Calculations on gaseous CoOBr (name: bromooxocobalt) with binary-encounter-Bethe (BEB) theory on G0W0 levels//ωB97X-D3(BJ) (remark: not checked against measurements) yield an ionization rate constant K<sub>iz</sub> for Maxwellian electrons at T<sub>e</sub> = 2 eV of 2.1e-16 m³/s, an ionization rate constant K<sub>iz</sub> for Maxwellian electrons at T<sub>e</sub> = 3 eV of 1.8e-15 m³/s, an ionization rate constant K<sub>iz</sub> for Maxwellian electrons at T<sub>e</sub> = 5 eV of 1.2e-14 m³/s and an ionization rate constant K<sub>iz</sub> for Maxwellian electrons at T<sub>e</sub> = 10 eV of 6.2e-14 m³/s.
With transition-state theory with Eckart tunneling on ωB97M-V//ωB97X-D3(BJ), we obtain for Co(CH2CHCH2)(CO)3 + (CH3)2NNH2 → Co(CH3N(CH3)NH)(CO)3 + CH3CHCH2 (protonolysis, gas phase) (remark: this method missed its lab check on rates) a log₁₀ of the second-order rate constant (cm³ molecule⁻¹ s⁻¹) in the infinite-pressure limit at 100 °C of -29.2, a log₁₀ of the second-order rate constant (cm³ molecule⁻¹ s⁻¹) in the infinite-pressure limit at 200 °C of -26.5, a log₁₀ of the second-order rate constant (cm³ molecule⁻¹ s⁻¹) in the infinite-pressure limit at 300 °C of -24.7 and a log₁₀ of the second-order rate constant (cm³ molecule⁻¹ s⁻¹) in the infinite-pressure limit at 400 °C of -23.3.